Simulation summary

formula & space group & case & method & remark & result \\
\hline
silver nitrite & Imm2, No. 44 & conduction electrons & r2SCAN with spin–orbit coupling & The undoped crystal's own electrons and holes change the coefficient by 10 μV/K or more up to 10¹⁸ per cm³ at 900 K, and the second set's often at heavier doping and lower temperature too. Those values hang on the gap, and on giving electrons and holes the same relaxation time. r2SCAN usually makes a gap too narrow. HSE06 gives these bands a gap of 2.65 eV & Seebeck coefficient S at T = 600 K and doping concentration 1e+18 cm⁻³ -745 uV/K; Seebeck coefficient S at T = 600 K and doping concentration 1e+19 cm⁻³ -547 uV/K; Seebeck coefficient S at T = 600 K and doping concentration 1e+20 cm⁻³ -350 uV/K; Seebeck coefficient S at T = 600 K and doping concentration 1e+21 cm⁻³ -160 uV/K \\
LaAg$_3$S$_3$ & R-3, No. 148 & holes & r2SCAN with spin–orbit coupling & - & Seebeck coefficient S at T = 600 K and doping concentration 1e+18 cm⁻³ 752 uV/K; Seebeck coefficient S at T = 600 K and doping concentration 1e+19 cm⁻³ 554 uV/K; Seebeck coefficient S at T = 600 K and doping concentration 1e+20 cm⁻³ 357 uV/K; Seebeck coefficient S at T = 600 K and doping concentration 1e+21 cm⁻³ 165 uV/K \\
InAsSe3 & Cmc21 & electrons & HSE06 with spin–orbit coupling & - & Seebeck coefficient S at T = 600 K and doping concentration 1e+18 cm⁻³ -483 uV/K; Seebeck coefficient S at T = 600 K and doping concentration 1e+19 cm⁻³ -297 uV/K; Seebeck coefficient S at T = 600 K and doping concentration 1e+20 cm⁻³ -161 uV/K; Seebeck coefficient S at T = 600 K and doping concentration 1e+21 cm⁻³ -77 uV/K \\
Ba$_3$Zr$_2$O$_7$ & I4/mmm, No. 139 & holes & r2SCAN with spin–orbit coupling & - & Seebeck coefficient S at T = 600 K and doping concentration 1e+18 cm⁻³ 840 uV/K; Seebeck coefficient S at T = 600 K and doping concentration 1e+19 cm⁻³ 642 uV/K; Seebeck coefficient S at T = 600 K and doping concentration 1e+20 cm⁻³ 444 uV/K; Seebeck coefficient S at T = 600 K and doping concentration 1e+21 cm⁻³ 247 uV/K \\
La$_4$Zr$_3$O$_{12}$ & P-1, No. 2 & conduction electrons & HSE06 with spin–orbit coupling & - & Seebeck coefficient S at T = 600 K and doping concentration 1e+18 cm⁻³ -680 uV/K; Seebeck coefficient S at T = 600 K and doping concentration 1e+19 cm⁻³ -482 uV/K; Seebeck coefficient S at T = 600 K and doping concentration 1e+20 cm⁻³ -284 uV/K; Seebeck coefficient S at T = 600 K and doping concentration 1e+21 cm⁻³ -100 uV/K \\
CDP & P2$_1$, No. 4 & holes & r2SCAN with spin–orbit coupling & The holes are so heavy that they may hop rather than move in bands, which the calculation assumes & Seebeck coefficient S at T = 600 K and doping concentration 1e+18 cm⁻³ 798 uV/K; Seebeck coefficient S at T = 600 K and doping concentration 1e+19 cm⁻³ 600 uV/K; Seebeck coefficient S at T = 600 K and doping concentration 1e+20 cm⁻³ 401 uV/K; Seebeck coefficient S at T = 600 K and doping concentration 1e+21 cm⁻³ 200 uV/K \\
Sr2MoO5 & P1 & holes & HSE06 with spin–orbit coupling & The holes are so heavy that they may hop rather than move in bands, which the calculation assumes & Seebeck coefficient S at T = 600 K and doping concentration 1e+18 cm⁻³ 823 uV/K; Seebeck coefficient S at T = 600 K and doping concentration 1e+19 cm⁻³ 624 uV/K; Seebeck coefficient S at T = 600 K and doping concentration 1e+20 cm⁻³ 426 uV/K; Seebeck coefficient S at T = 600 K and doping concentration 1e+21 cm⁻³ 226 uV/K \\
LaIrO$_3$ & Pnma, No. 62 & holes & r2SCAN with spin–orbit coupling & The undoped crystal's own electrons and holes change the coefficient by 10 μV/K or more up to 10¹⁹ per cm³ at 900 K, and the second set's often at heavier doping and lower temperature too. Those values hang on the gap, and on giving electrons and holes the same relaxation time. r2SCAN usually makes a gap too narrow. HSE06 gives these bands a gap of 2.16 eV & Seebeck coefficient S at T = 600 K and doping concentration 1e+18 cm⁻³ 715 uV/K; Seebeck coefficient S at T = 600 K and doping concentration 1e+19 cm⁻³ 518 uV/K; Seebeck coefficient S at T = 600 K and doping concentration 1e+20 cm⁻³ 323 uV/K; Seebeck coefficient S at T = 600 K and doping concentration 1e+21 cm⁻³ 148 uV/K \\
CdO & R3m & holes & r2SCAN with spin–orbit coupling & The undoped crystal's own electrons and holes change the coefficient by 10 μV/K or more up to 10¹⁹ per cm³ at 300 K, up to 10²⁰ at 600 K and up to 10²⁰ at 900 K, and the second set's often at heavier doping and lower temperature too. Those values, of which some even have their sign reversed, hang on the gap, and on giving electrons and holes the same relaxation time. r2SCAN usually makes a gap too narrow. HSE06 gives these bands a gap of 1.05 eV & Seebeck coefficient S at T = 600 K and doping concentration 1e+18 cm⁻³ -108 uV/K; Seebeck coefficient S at T = 600 K and doping concentration 1e+19 cm⁻³ -48 uV/K; Seebeck coefficient S at T = 600 K and doping concentration 1e+20 cm⁻³ 282 uV/K; Seebeck coefficient S at T = 600 K and doping concentration 1e+21 cm⁻³ 163 uV/K \\
digallium tritelluride & Cc, No. 9 & conduction electrons & r2SCAN with spin–orbit coupling & The undoped crystal's own electrons and holes change the coefficient by 10 μV/K or more up to 10¹⁸ per cm³ at 900 K, and the second set's often at heavier doping and lower temperature too. Those values hang on the gap, and on giving electrons and holes the same relaxation time. r2SCAN usually makes a gap too narrow. HSE06 gives these bands a gap of 1.15 eV & Seebeck coefficient S at T = 600 K and doping concentration 1e+18 cm⁻³ -586 uV/K; Seebeck coefficient S at T = 600 K and doping concentration 1e+19 cm⁻³ -390 uV/K; Seebeck coefficient S at T = 600 K and doping concentration 1e+20 cm⁻³ -213 uV/K; Seebeck coefficient S at T = 600 K and doping concentration 1e+21 cm⁻³ -91 uV/K \\
Cd$_4$TeSe$_2$S & I-42m, No. 121 & holes & r2SCAN with spin–orbit coupling & The undoped crystal's own electrons and holes change the coefficient by 10 μV/K or more up to 10¹⁸ per cm³ at 900 K, and the second set's often at heavier doping and lower temperature too. Those values hang on the gap, and on giving electrons and holes the same relaxation time. r2SCAN usually makes a gap too narrow. HSE06 gives these bands a gap of 1.43 eV & Seebeck coefficient S at T = 600 K and doping concentration 1e+18 cm⁻³ 610 uV/K; Seebeck coefficient S at T = 600 K and doping concentration 1e+19 cm⁻³ 413 uV/K; Seebeck coefficient S at T = 600 K and doping concentration 1e+20 cm⁻³ 229 uV/K; Seebeck coefficient S at T = 600 K and doping concentration 1e+21 cm⁻³ 92 uV/K \\
Ba5TeSe4 & Immm & electrons & r2SCAN with spin–orbit coupling & - & Seebeck coefficient S at T = 600 K and doping concentration 1e+18 cm⁻³ -585 uV/K; Seebeck coefficient S at T = 600 K and doping concentration 1e+19 cm⁻³ -388 uV/K; Seebeck coefficient S at T = 600 K and doping concentration 1e+20 cm⁻³ -199 uV/K; Seebeck coefficient S at T = 600 K and doping concentration 1e+21 cm⁻³ -65 uV/K \\
HgBr2 & P-3m1 & electrons & r2SCAN with spin–orbit coupling & - & Seebeck coefficient S at T = 600 K and doping concentration 1e+18 cm⁻³ -416 uV/K; Seebeck coefficient S at T = 600 K and doping concentration 1e+19 cm⁻³ -225 uV/K; Seebeck coefficient S at T = 600 K and doping concentration 1e+20 cm⁻³ -80 uV/K \\
Cs4CaMg3F12 & R-3m & holes & r2SCAN with spin–orbit coupling & The holes are so heavy that they may hop rather than move in bands, which the calculation assumes & Seebeck coefficient S at T = 600 K and doping concentration 1e+18 cm⁻³ 857 uV/K; Seebeck coefficient S at T = 600 K and doping concentration 1e+19 cm⁻³ 659 uV/K; Seebeck coefficient S at T = 600 K and doping concentration 1e+20 cm⁻³ 460 uV/K; Seebeck coefficient S at T = 600 K and doping concentration 1e+21 cm⁻³ 261 uV/K \\
3R-zirconium dichloride & - & holes & HSE06 with spin–orbit coupling & - & Seebeck coefficient S at T = 600 K and doping concentration 1e+18 cm⁻³ 648 uV/K; Seebeck coefficient S at T = 600 K and doping concentration 1e+19 cm⁻³ 450 uV/K; Seebeck coefficient S at T = 600 K and doping concentration 1e+20 cm⁻³ 254 uV/K; Seebeck coefficient S at T = 600 K and doping concentration 1e+21 cm⁻³ 78 uV/K \\
PtAlTaO6 & P42nm & holes & HSE06 with spin–orbit coupling & - & Seebeck coefficient S at T = 600 K and doping concentration 1e+18 cm⁻³ 797 uV/K; Seebeck coefficient S at T = 600 K and doping concentration 1e+19 cm⁻³ 599 uV/K; Seebeck coefficient S at T = 600 K and doping concentration 1e+20 cm⁻³ 400 uV/K; Seebeck coefficient S at T = 600 K and doping concentration 1e+21 cm⁻³ 201 uV/K \\